DFT results

1. Sm2CuO4 [Cmce]: r2SCAN+U (remark: 4f moments left out) net spin moment 0.00 μB per atom
2. Pr2IrPt3 [R-3m]: r²SCAN cell volume per atom 19.4 Å³ per atom
3. Ti8MnPd3In4 [P4/mmm], (212) surface: r²SCAN E_surf 1.55 J m-2
4. Ti5Si3 [I4/mcm]: r²SCAN volumetric mass density 4.37 g cm⁻³, energy relative to the most stable decomposition products 47 meV per atom, atomisation energy per atom 5.43 eV/atom, density of states at the Fermi level 0.68 per eV per atom [measured: Ti5Si3 (P63/mcm): density 4.3 g/cm³]
5. Y3FeNi [C2/m]: r²SCAN cell volume per atom 23.5 Å³ per atom
6. Cu4WO5 [C2]: r²SCAN ΔEf -1.19 eV/atom
7. NiSe [F-43m]: r2SCAN+rVV10 ΔEf -0.22 eV/atom [measured: NiSe (phase not stated): formation enthalpy -74.9 kJ/mol, or -0.388 eV/atom (298 K)]
8. Sr4MgAs8O24I2 [P-3]: r2SCAN+rVV10 cell volume per atom 14.4 Å³ per atom
9. W4Sb2Se11 [P312]: optB86b-vdW net spin moment 0.00 μB per atom
10. TiMo6Mn [R-3m]: r²SCAN max. atomic moment 2.89 Bohr magnetons, saturation magnetization 0.16 T, magnitude of the spin polarization at the Fermi level 11 %, ferromagnetic stabilization energy relative to the lowest competing magnetic order 62 meV per magnetic atom
11. Te2SO7 [Pmn21]: an optimally tuned hybrid (PBE-based) tuned fraction of short-range exact exchange 23.8 %, ⟨r²⟩ − ⟨r⟩² of the Wannier function used for tuning 0.93 Å²
12. TiMnSi [P-62m]: r²SCAN max. atomic moment 3.07 Bohr magnetons, saturation magnetization 0.67 T, magnitude of the spin polarization at the Fermi level 29 %, ferromagnetic stabilization energy relative to the lowest competing magnetic order 80 meV per magnetic atom